Relaxed structures from a DFT study of Zr at the Σ11 (332)[1-10] symmetric tilt grain boundary in fcc Cu

They can include metastable forms and reference structures, such as a clean host or a free molecule. Learned potentials proposed many of the starting structures, and made any amorphous part.

A periodic cell (Cu247Zr), relaxed in r2SCAN with the first 40 atoms held:
248
Lattice="10.1135 0 0 5.0567 11.8591 0 0 0 24.1077" pbc="T T T"
Cu 1.264 0.145 0.593
Cu 3.793 0.145 0.593
Cu 6.321 0.145 0.593
Cu 8.849 0.145 0.593
Cu 2.528 2.314 0.646
Cu 5.057 2.314 0.646
Cu 7.585 2.314 0.646
Cu 10.113 2.314 0.646
Cu 3.793 4.415 1.07
Cu 6.321 4.415 1.07
Cu 8.849 4.415 1.07
Cu 11.377 4.415 1.07
Cu 5.057 6.715 1.414
Cu 7.585 6.715 1.414
Cu 10.113 6.715 1.414
Cu 12.641 6.715 1.414
Cu 6.321 8.959 1.498
Cu 8.849 8.959 1.498
Cu 11.377 8.959 1.498
Cu 13.906 8.959 1.498
Cu 3.793 3.03 22.609
Cu 6.321 3.03 22.609
Cu 8.849 3.03 22.609
Cu 11.377 3.03 22.609
Cu 2.528 0.786 22.694
Cu 5.057 0.786 22.694
Cu 7.585 0.786 22.694
Cu 10.113 0.786 22.694
Cu 6.321 10.344 23.037
Cu 8.849 10.344 23.037
Cu 11.377 10.344 23.037
Cu 13.906 10.344 23.037
Cu 3.793 6.074 23.515
Cu 6.321 6.074 23.515
Cu 8.849 6.074 23.515
Cu 11.377 6.074 23.515
Cu 5.057 8.244 23.462
Cu 7.585 8.244 23.462
Cu 10.113 8.244 23.462
Cu 12.641 8.244 23.462
Cu 5.057 10.934 2.34
Cu 7.587 10.947 2.361
Cu 10.113 10.949 2.365
Cu 12.639 10.947 2.361
Cu 1.266 1.301 2.696
Cu 3.795 1.3 2.705
Cu 6.317 1.3 2.704
Cu 8.846 1.301 2.695
Cu 2.529 3.441 2.98
Cu 5.056 3.443 2.984
Cu 7.583 3.441 2.98
Cu 10.113 3.442 2.977
Cu 3.796 5.647 3.281
Cu 6.317 5.647 3.28
Cu 8.85 5.644 3.288
Cu 11.377 5.645 3.288
Cu 5.058 7.878 3.567
Cu 7.591 7.882 3.569
Cu 10.114 7.886 3.571
Cu 12.637 7.882 3.569
Cu 6.323 9.928 4.167
Cu 8.85 9.94 4.183
Cu 11.375 9.941 4.183
Cu 13.903 9.928 4.167
Cu 2.527 0.225 4.628
Cu 5.055 0.225 4.634
Cu 7.583 0.225 4.627
Cu 10.112 0.201 4.57
Cu 1.266 2.402 4.912
Cu 3.791 2.402 4.928
Cu 6.322 2.402 4.928
Cu 8.847 2.402 4.911
Cu 2.542 4.595 5.183
Cu 5.057 4.586 5.202
Cu 7.572 4.595 5.183
Cu 10.113 4.583 5.197
Cu 3.792 6.781 5.494
Cu 6.323 6.781 5.493
Cu 8.853 6.776 5.502
Cu 11.376 6.775 5.503
Cu 5.056 8.884 5.997
Cu 7.591 8.89 6.007
Cu 10.114 8.894 6.013
Cu 12.635 8.89 6.008
Cu 6.323 10.97 6.516
Cu 13.903 10.97 6.515
Cu 8.848 10.998 6.556
Cu 11.378 10.997 6.557
Cu 10.115 1.285 6.773
Cu 2.524 1.342 6.869
Cu 5.059 1.34 6.858
Cu 7.593 1.341 6.869
Cu 3.804 3.532 7.135
Cu 6.312 3.532 7.135
Cu 8.815 3.543 7.105
Cu 11.416 3.542 7.105
Cu 2.543 5.72 7.415
Cu 5.059 5.718 7.418
Cu 7.573 5.719 7.414
Cu 10.114 5.679 7.427
Cu 8.86 7.832 7.83
Cu 11.368 7.832 7.83
Cu 3.795 7.858 7.828
Cu 6.32 7.858 7.828
Cu 12.615 9.85 8.5
Cu 5.056 9.876 8.499
Cu 7.611 9.851 8.498
Cu 10.113 9.883 8.499
Cu 1.327 0.176 8.729
Cu 8.788 0.175 8.729
Cu 3.812 0.272 8.779
Cu 6.303 0.272 8.78
Cu 2.612 2.489 9.114
Cu 5.058 2.496 9.081
Cu 7.505 2.487 9.111
Zr 10.116 2.414 9.18
Cu 3.81 4.673 9.347
Cu 6.305 4.671 9.347
Cu 8.805 4.723 9.353
Cu 11.424 4.726 9.354
Cu 5.057 6.898 9.674
Cu 7.568 6.918 9.679
Cu 10.114 6.893 9.679
Cu 12.659 6.921 9.68
Cu 8.85 8.835 10.61
Cu 11.375 8.834 10.612
Cu 3.803 8.879 10.591
Cu 6.311 8.877 10.591
Cu 5.059 11.18 10.636
Cu 7.593 11.079 10.658
Cu 10.114 11.067 10.661
Cu 12.636 11.08 10.658
Cu 3.828 1.536 11.032
Cu 6.289 1.538 11.031
Cu 1.365 1.552 11.262
Cu 8.75 1.556 11.263
Cu 2.529 3.682 11.401
Cu 5.056 3.666 11.399
Cu 7.584 3.683 11.401
Cu 10.114 3.7 11.534
Cu 3.795 5.841 11.452
Cu 6.319 5.841 11.452
Cu 8.848 5.861 11.464
Cu 11.38 5.861 11.465
Cu 5.058 9.482 12.728
Cu 7.595 9.515 12.732
Cu 10.115 9.545 12.739
Cu 12.635 9.516 12.733
Cu 6.31 11.589 12.685
Cu 13.922 11.591 12.684
Cu 8.843 11.697 12.658
Cu 11.387 11.698 12.657
Cu 3.787 7.427 13.172
Cu 6.327 7.428 13.172
Cu 8.853 7.452 13.173
Cu 11.374 7.452 13.173
Cu 3.792 2.91 13.54
Cu 6.325 2.91 13.539
Cu 2.53 5.166 13.472
Cu 5.058 5.15 13.462
Cu 7.586 5.166 13.472
Cu 10.114 5.215 13.509
Cu 1.268 2.949 13.618
Cu 8.849 2.949 13.618
Cu 2.517 0.916 14.398
Cu 5.057 0.919 14.409
Cu 7.598 0.916 14.396
Cu 10.116 0.911 14.398
Cu 6.317 10.539 14.8
Cu 13.91 10.539 14.799
Cu 8.848 10.559 14.772
Cu 11.379 10.559 14.771
Cu 5.057 8.399 15.078
Cu 7.586 8.411 15.075
Cu 10.114 8.418 15.077
Cu 12.642 8.411 15.076
Cu 3.796 6.203 15.375
Cu 6.316 6.203 15.375
Cu 8.84 6.219 15.388
Cu 11.387 6.219 15.388
Cu 2.535 3.989 15.645
Cu 5.058 3.976 15.631
Cu 7.581 3.99 15.644
Cu 10.114 4 15.658
Cu 1.263 1.932 16.228
Cu 3.791 1.925 16.23
Cu 6.325 1.926 16.228
Cu 8.853 1.932 16.226
Cu 5.058 11.646 16.681
Cu 7.586 11.643 16.676
Cu 10.114 11.642 16.672
Cu 12.643 11.644 16.675
Cu 6.322 9.455 17.003
Cu 8.851 9.461 16.995
Cu 11.38 9.461 16.995
Cu 13.909 9.455 17.003
Cu 5.057 7.268 17.291
Cu 7.581 7.273 17.291
Cu 10.114 7.274 17.289
Cu 12.646 7.272 17.292
Cu 3.796 5.074 17.589
Cu 6.321 5.075 17.589
Cu 8.849 5.079 17.595
Cu 11.382 5.078 17.595
Cu 2.529 2.963 18.079
Cu 5.057 2.961 18.077
Cu 7.587 2.963 18.078
Cu 10.114 2.963 18.082
Cu 1.264 0.86 18.592
Cu 3.793 0.858 18.591
Cu 6.32 0.859 18.591
Cu 8.849 0.86 18.591
Cu 5.057 10.527 18.908
Cu 7.586 10.527 18.908
Cu 10.115 10.529 18.905
Cu 12.643 10.527 18.907
Cu 3.793 8.341 19.207
Cu 6.318 8.341 19.207
Cu 8.848 8.341 19.202
Cu 11.377 8.342 19.202
Cu 5.056 6.157 19.509
Cu 7.583 6.158 19.509
Cu 10.113 6.159 19.508
Cu 12.643 6.158 19.509
Cu 3.793 4.001 19.925
Cu 6.321 4.001 19.924
Cu 8.849 4.002 19.927
Cu 11.378 4.002 19.927
Cu 2.528 1.952 20.531
Cu 5.056 1.953 20.533
Cu 7.585 1.952 20.531
Cu 10.113 1.953 20.534
Cu 6.322 11.583 20.815
Cu 8.85 11.583 20.815
Cu 11.379 11.583 20.815
Cu 13.907 11.583 20.815
Cu 5.057 9.384 21.129
Cu 7.585 9.381 21.129
Cu 10.113 9.383 21.126
Cu 12.642 9.382 21.129
Cu 3.794 7.239 21.42
Cu 6.32 7.238 21.42
Cu 8.85 7.238 21.418
Cu 11.378 7.238 21.418
Cu 2.529 5.014 21.749
Cu 5.057 5.014 21.747
Cu 7.585 5.014 21.748
Cu 10.114 5.016 21.748

A slab (Cu247Zr), relaxed in r2SCAN with the first 40 atoms held:
248
Lattice="10.1135 0 0 5.0567 11.8591 0 0 0 36.2" pbc="T T F"
Cu 3.795 3.041 16.538
Cu 6.323 3.041 16.538
Cu 8.852 3.041 16.538
Cu 11.379 3.041 16.538
Cu 2.531 0.816 16.65
Cu 5.059 0.816 16.65
Cu 7.587 0.816 16.65
Cu 10.115 0.816 16.65
Cu 6.323 10.397 17.02
Cu 8.852 10.397 17.02
Cu 11.379 10.397 17.02
Cu 13.908 10.397 17.02
Cu 3.795 6.149 17.54
Cu 6.323 6.149 17.54
Cu 8.852 6.149 17.54
Cu 11.379 6.149 17.54
Cu 5.059 8.313 17.496
Cu 7.587 8.313 17.496
Cu 10.115 8.313 17.496
Cu 12.644 8.313 17.496
Cu 1.266 0.22 18.663
Cu 3.795 0.22 18.663
Cu 6.323 0.22 18.663
Cu 8.852 0.22 18.663
Cu 2.531 2.384 18.707
Cu 5.059 2.384 18.707
Cu 7.587 2.384 18.707
Cu 10.115 2.384 18.707
Cu 3.795 4.467 19.183
Cu 6.323 4.467 19.183
Cu 8.852 4.467 19.183
Cu 11.379 4.467 19.183
Cu 5.059 6.745 19.553
Cu 7.587 6.745 19.553
Cu 10.115 6.745 19.553
Cu 12.644 6.745 19.553
Cu 6.323 8.971 19.665
Cu 8.852 8.971 19.665
Cu 11.379 8.971 19.665
Cu 13.908 8.971 19.665
Cu 6.321 11.564 6.495
Cu 8.85 11.563 6.495
Cu 11.378 11.563 6.495
Cu 13.907 11.564 6.495
Cu 5.057 9.448 6.797
Cu 7.586 9.448 6.797
Cu 10.114 9.448 6.797
Cu 12.643 9.448 6.797
Cu 3.793 7.311 7.147
Cu 6.322 7.311 7.147
Cu 8.85 7.311 7.147
Cu 11.379 7.311 7.147
Cu 2.529 5.165 7.499
Cu 5.058 5.165 7.499
Cu 7.586 5.165 7.499
Cu 10.114 5.165 7.499
Cu 3.794 3.021 7.85
Cu 6.322 3.021 7.85
Cu 8.851 3.021 7.851
Cu 11.379 3.021 7.85
Cu 2.53 0.906 8.239
Cu 5.058 0.906 8.238
Cu 7.586 0.906 8.239
Cu 10.115 0.906 8.239
Cu 6.323 10.575 8.701
Cu 8.851 10.574 8.701
Cu 11.38 10.575 8.7
Cu 13.908 10.575 8.701
Cu 5.059 8.391 9.038
Cu 7.588 8.391 9.039
Cu 10.116 8.391 9.039
Cu 12.644 8.391 9.038
Cu 3.795 6.219 9.393
Cu 6.323 6.219 9.393
Cu 8.851 6.219 9.393
Cu 11.38 6.219 9.392
Cu 2.531 4.052 9.755
Cu 5.06 4.052 9.755
Cu 7.588 4.052 9.755
Cu 10.116 4.052 9.755
Cu 1.268 1.911 10.167
Cu 3.796 1.911 10.167
Cu 6.324 1.911 10.167
Cu 8.853 1.911 10.168
Cu 5.061 11.65 10.591
Cu 7.59 11.649 10.591
Cu 10.118 11.649 10.591
Cu 12.646 11.65 10.591
Cu 6.325 9.474 10.936
Cu 8.854 9.474 10.936
Cu 11.382 9.474 10.936
Cu 13.911 9.474 10.936
Cu 5.061 7.298 11.287
Cu 7.59 7.298 11.287
Cu 10.118 7.298 11.287
Cu 12.646 7.298 11.287
Cu 3.797 5.126 11.654
Cu 6.325 5.125 11.655
Cu 8.854 5.126 11.655
Cu 11.382 5.125 11.654
Cu 2.531 2.976 12.063
Cu 5.06 2.976 12.063
Cu 7.588 2.976 12.063
Cu 10.116 2.976 12.063
Cu 1.266 0.862 12.524
Cu 3.794 0.862 12.523
Cu 6.322 0.862 12.523
Cu 8.851 0.861 12.524
Cu 5.057 10.547 12.851
Cu 7.586 10.547 12.851
Cu 10.114 10.546 12.851
Cu 12.643 10.546 12.851
Cu 3.792 8.378 13.187
Cu 6.32 8.378 13.187
Cu 8.849 8.378 13.187
Cu 11.377 8.378 13.187
Cu 5.057 6.207 13.546
Cu 7.585 6.207 13.546
Cu 10.114 6.207 13.546
Cu 12.642 6.207 13.546
Cu 3.793 4.03 13.945
Cu 6.322 4.03 13.946
Cu 8.85 4.03 13.945
Cu 11.379 4.029 13.945
Cu 2.53 1.956 14.468
Cu 5.058 1.956 14.468
Cu 7.587 1.956 14.468
Cu 10.115 1.956 14.468
Cu 6.323 11.606 14.767
Cu 8.851 11.606 14.767
Cu 11.38 11.605 14.766
Cu 13.908 11.606 14.767
Cu 5.059 9.427 15.109
Cu 7.587 9.427 15.109
Cu 10.115 9.428 15.109
Cu 12.644 9.428 15.109
Cu 3.795 7.301 15.439
Cu 6.324 7.301 15.439
Cu 8.852 7.301 15.439
Cu 11.38 7.301 15.44
Cu 2.531 5.069 15.776
Cu 5.059 5.069 15.776
Cu 7.588 5.069 15.776
Cu 10.116 5.069 15.776
Cu 5.058 10.997 20.426
Cu 7.589 10.998 20.426
Cu 10.117 10.999 20.429
Cu 12.643 10.998 20.428
Cu 1.268 1.37 20.759
Cu 3.799 1.37 20.764
Cu 6.325 1.369 20.768
Cu 8.851 1.37 20.764
Cu 2.532 3.497 21.093
Cu 5.061 3.498 21.093
Cu 7.587 3.498 21.094
Cu 10.116 3.497 21.093
Cu 3.796 5.676 21.438
Cu 6.324 5.677 21.439
Cu 8.852 5.676 21.437
Cu 11.381 5.676 21.432
Cu 5.061 7.886 21.735
Cu 7.587 7.886 21.735
Cu 10.116 7.887 21.735
Cu 12.646 7.886 21.736
Cu 6.323 9.961 22.254
Cu 8.853 9.96 22.259
Cu 11.38 9.96 22.264
Cu 13.907 9.959 22.259
Cu 2.532 0.278 22.652
Cu 5.06 0.275 22.664
Cu 7.585 0.275 22.665
Cu 10.113 0.278 22.653
Cu 1.265 2.443 23.008
Cu 3.796 2.448 23.014
Cu 8.849 2.448 23.015
Cu 6.321 2.45 23.018
Cu 2.528 4.616 23.347
Cu 10.117 4.616 23.348
Cu 5.06 4.618 23.354
Cu 7.586 4.618 23.354
Cu 3.794 6.793 23.68
Cu 6.323 6.793 23.686
Cu 8.851 6.793 23.68
Cu 11.379 6.797 23.676
Cu 5.059 8.909 24.134
Cu 7.588 8.91 24.134
Cu 10.12 8.908 24.149
Cu 12.641 8.907 24.149
Cu 6.325 11.064 24.537
Cu 11.382 11.049 24.566
Cu 8.859 11.052 24.553
Cu 13.905 11.051 24.552
Cu 2.534 1.365 24.912
Cu 5.063 1.366 24.92
Cu 7.587 1.366 24.92
Cu 10.116 1.365 24.912
Cu 3.799 3.54 25.261
Cu 6.325 3.542 25.273
Cu 8.852 3.54 25.262
Cu 11.382 3.529 25.256
Cu 2.532 5.711 25.595
Cu 5.061 5.72 25.616
Cu 7.589 5.719 25.616
Cu 10.119 5.713 25.596
Cu 8.846 7.849 26.022
Cu 3.803 7.85 26.023
Cu 6.325 7.856 26.034
Cu 11.382 7.851 26.076
Cu 5.066 10.003 26.434
Cu 7.582 10.003 26.434
Cu 10.129 9.97 26.503
Cu 12.633 9.971 26.503
Cu 1.266 0.3 26.814
Cu 3.792 0.297 26.81
Cu 6.323 0.278 26.822
Cu 8.854 0.298 26.809
Cu 5.069 2.447 27.174
Cu 7.579 2.448 27.174
Cu 2.535 2.46 27.167
Cu 10.114 2.461 27.166
Cu 3.816 4.61 27.495
Cu 6.323 4.641 27.512
Cu 8.832 4.611 27.495
Cu 11.381 4.623 27.485
Cu 10.051 6.769 27.9
Cu 12.709 6.769 27.899
Cu 5.081 6.831 27.962
Cu 7.567 6.831 27.961
Cu 3.866 8.955 28.349
Cu 8.781 8.956 28.349
Cu 6.324 8.966 28.354
Cu 5.064 11.116 28.716
Cu 7.582 11.116 28.716
Cu 10.086 11.155 28.743
Cu 12.674 11.156 28.744
Zr 11.38 8.819 28.841
Cu 1.267 1.408 29.066
Cu 3.78 1.423 29.074
Cu 6.324 1.398 29.085
Cu 8.868 1.424 29.072
Cu 5.057 3.537 29.42
Cu 7.591 3.537 29.42
Cu 2.521 3.557 29.412
Cu 10.127 3.558 29.412
Cu 6.324 5.638 29.723
Cu 3.795 5.66 29.708
Cu 8.852 5.66 29.709
Cu 11.381 5.725 29.675

A slab (Cu247Zr), relaxed in r2SCAN with the first 40 atoms held:
248
Lattice="10.1135 0 0 5.0567 11.8591 0 0 0 36.2" pbc="T T F"
Cu 3.795 3.041 16.538
Cu 6.323 3.041 16.538
Cu 8.852 3.041 16.538
Cu 11.379 3.041 16.538
Cu 2.531 0.816 16.65
Cu 5.059 0.816 16.65
Cu 7.587 0.816 16.65
Cu 10.115 0.816 16.65
Cu 6.323 10.397 17.02
Cu 8.852 10.397 17.02
Cu 11.379 10.397 17.02
Cu 13.908 10.397 17.02
Cu 3.795 6.149 17.54
Cu 6.323 6.149 17.54
Cu 8.852 6.149 17.54
Cu 11.379 6.149 17.54
Cu 5.059 8.313 17.496
Cu 7.587 8.313 17.496
Cu 10.115 8.313 17.496
Cu 12.644 8.313 17.496
Cu 1.266 0.22 18.663
Cu 3.795 0.22 18.663
Cu 6.323 0.22 18.663
Cu 8.852 0.22 18.663
Cu 2.531 2.384 18.707
Cu 5.059 2.384 18.707
Cu 7.587 2.384 18.707
Cu 10.115 2.384 18.707
Cu 3.795 4.467 19.183
Cu 6.323 4.467 19.183
Cu 8.852 4.467 19.183
Cu 11.379 4.467 19.183
Cu 5.059 6.745 19.553
Cu 7.587 6.745 19.553
Cu 10.115 6.745 19.553
Cu 12.644 6.745 19.553
Cu 6.323 8.971 19.665
Cu 8.852 8.971 19.665
Cu 11.379 8.971 19.665
Cu 13.908 8.971 19.665
Cu 6.32 11.562 6.494
Cu 8.848 11.563 6.494
Cu 11.377 11.562 6.494
Cu 13.905 11.562 6.494
Cu 5.056 9.447 6.795
Cu 7.584 9.447 6.796
Cu 10.112 9.447 6.796
Cu 12.641 9.447 6.796
Cu 3.792 7.31 7.146
Cu 6.32 7.31 7.146
Cu 8.849 7.31 7.146
Cu 11.377 7.31 7.147
Cu 2.528 5.164 7.498
Cu 5.056 5.164 7.499
Cu 7.584 5.164 7.498
Cu 10.113 5.164 7.497
Cu 3.793 3.02 7.849
Cu 6.321 3.02 7.849
Cu 8.849 3.02 7.849
Cu 11.378 3.02 7.849
Cu 2.528 0.905 8.238
Cu 5.057 0.905 8.238
Cu 7.585 0.905 8.238
Cu 10.113 0.905 8.238
Cu 6.322 10.574 8.7
Cu 8.85 10.574 8.7
Cu 11.378 10.573 8.7
Cu 13.907 10.574 8.7
Cu 5.058 8.39 9.038
Cu 7.586 8.39 9.038
Cu 10.115 8.39 9.038
Cu 12.643 8.39 9.038
Cu 3.793 6.218 9.392
Cu 6.322 6.219 9.392
Cu 8.85 6.218 9.392
Cu 11.378 6.218 9.392
Cu 2.53 4.051 9.754
Cu 5.059 4.051 9.755
Cu 7.587 4.051 9.755
Cu 10.115 4.051 9.754
Cu 1.267 1.91 10.167
Cu 3.795 1.91 10.167
Cu 6.323 1.911 10.166
Cu 8.852 1.91 10.167
Cu 5.06 11.649 10.591
Cu 7.589 11.649 10.591
Cu 10.117 11.649 10.59
Cu 12.645 11.649 10.59
Cu 6.324 9.473 10.936
Cu 8.853 9.473 10.936
Cu 11.381 9.473 10.936
Cu 13.91 9.473 10.935
Cu 5.06 7.298 11.287
Cu 7.589 7.297 11.287
Cu 10.117 7.297 11.287
Cu 12.645 7.297 11.287
Cu 3.796 5.125 11.655
Cu 6.325 5.125 11.654
Cu 8.853 5.125 11.654
Cu 11.381 5.125 11.654
Cu 2.531 2.975 12.062
Cu 5.059 2.975 12.063
Cu 7.588 2.975 12.063
Cu 10.115 2.975 12.063
Cu 1.265 0.861 12.523
Cu 3.793 0.861 12.523
Cu 6.322 0.861 12.522
Cu 8.85 0.861 12.523
Cu 5.057 10.546 12.851
Cu 7.586 10.546 12.851
Cu 10.114 10.546 12.85
Cu 12.643 10.546 12.85
Cu 3.792 8.378 13.187
Cu 6.32 8.377 13.188
Cu 8.849 8.378 13.187
Cu 11.377 8.377 13.187
Cu 5.056 6.207 13.545
Cu 7.585 6.206 13.545
Cu 10.114 6.207 13.545
Cu 12.641 6.207 13.546
Cu 3.793 4.029 13.946
Cu 6.322 4.029 13.945
Cu 8.85 4.029 13.946
Cu 11.379 4.029 13.945
Cu 2.53 1.956 14.467
Cu 5.058 1.955 14.467
Cu 7.586 1.955 14.467
Cu 10.114 1.956 14.467
Cu 6.323 11.606 14.767
Cu 8.851 11.605 14.767
Cu 11.379 11.605 14.765
Cu 13.908 11.605 14.767
Cu 5.058 9.427 15.109
Cu 7.587 9.427 15.109
Cu 10.115 9.427 15.109
Cu 12.643 9.427 15.109
Cu 3.795 7.3 15.439
Cu 6.324 7.3 15.44
Cu 8.853 7.3 15.439
Cu 11.38 7.301 15.441
Cu 2.53 5.069 15.775
Cu 5.06 5.068 15.776
Cu 7.588 5.069 15.776
Cu 10.116 5.069 15.775
Cu 5.06 11 20.431
Cu 7.587 10.999 20.431
Cu 10.117 10.999 20.429
Cu 12.644 10.999 20.429
Cu 1.268 1.371 20.757
Cu 3.797 1.372 20.765
Cu 6.325 1.372 20.766
Cu 8.852 1.372 20.765
Cu 2.531 3.499 21.095
Cu 5.061 3.498 21.096
Cu 7.587 3.498 21.096
Cu 10.115 3.499 21.095
Cu 3.795 5.676 21.436
Cu 6.324 5.678 21.437
Cu 8.852 5.676 21.436
Cu 11.38 5.678 21.437
Cu 5.061 7.894 21.727
Cu 7.586 7.894 21.726
Cu 10.117 7.888 21.737
Cu 12.645 7.888 21.736
Cu 6.324 9.96 22.263
Cu 8.854 9.963 22.262
Cu 11.38 9.959 22.263
Cu 13.906 9.962 22.262
Cu 2.53 0.281 22.658
Cu 5.06 0.281 22.66
Cu 7.584 0.281 22.661
Cu 10.114 0.281 22.659
Cu 1.264 2.446 23.005
Cu 3.791 2.452 23.021
Cu 6.321 2.455 23.023
Cu 8.851 2.452 23.021
Cu 2.528 4.621 23.353
Cu 5.055 4.62 23.356
Cu 7.589 4.62 23.356
Cu 10.115 4.62 23.353
Cu 3.801 6.804 23.666
Cu 6.322 6.8 23.671
Cu 8.843 6.804 23.664
Cu 11.379 6.794 23.683
Cu 5.056 8.906 24.144
Cu 7.59 8.907 24.144
Cu 10.118 8.902 24.154
Cu 12.642 8.902 24.154
Cu 6.324 11.056 24.545
Cu 8.856 11.057 24.548
Cu 13.907 11.057 24.549
Cu 11.381 11.053 24.554
Cu 2.532 1.365 24.916
Cu 5.061 1.372 24.92
Cu 7.588 1.371 24.92
Cu 10.117 1.367 24.916
Cu 3.789 3.546 25.276
Cu 8.86 3.545 25.277
Cu 11.382 3.536 25.262
Cu 6.325 3.555 25.274
Cu 2.556 5.739 25.603
Cu 5.071 5.746 25.599
Cu 7.578 5.745 25.599
Cu 10.092 5.738 25.604
Cu 6.324 7.859 26.046
Cu 11.38 7.819 26.069
Cu 3.799 7.856 26.058
Cu 8.848 7.855 26.056
Cu 5.062 9.997 26.447
Cu 7.585 9.996 26.446
Cu 10.122 9.977 26.456
Cu 12.637 9.977 26.456
Cu 1.266 0.293 26.811
Cu 3.812 0.271 26.809
Cu 6.322 0.288 26.819
Cu 8.833 0.271 26.808
Cu 2.58 2.417 27.185
Cu 10.066 2.416 27.184
Cu 5.074 2.454 27.175
Cu 7.572 2.453 27.174
Cu 3.884 4.651 27.484
Cu 6.323 4.663 27.499
Cu 8.763 4.65 27.487
Zr 11.381 4.659 27.781
Cu 5.062 6.868 27.993
Cu 7.581 6.867 27.993
Cu 10.089 6.965 28.057
Cu 12.667 6.967 28.059
Cu 6.323 8.985 28.368
Cu 8.819 9.032 28.373
Cu 11.378 9.032 28.391
Cu 13.939 9.034 28.373
Cu 5.071 11.143 28.717
Cu 7.573 11.143 28.718
Cu 10.108 11.129 28.73
Cu 12.648 11.129 28.729
Cu 1.265 1.435 29.069
Cu 3.809 1.387 29.082
Cu 6.322 1.387 29.085
Cu 8.835 1.388 29.08
Cu 5.071 3.515 29.426
Cu 7.572 3.515 29.424
Cu 2.559 3.451 29.728
Cu 10.084 3.454 29.726
Cu 3.752 5.6 29.693
Cu 6.32 5.632 29.712
Cu 8.889 5.601 29.695
Cu 11.377 5.741 30.038
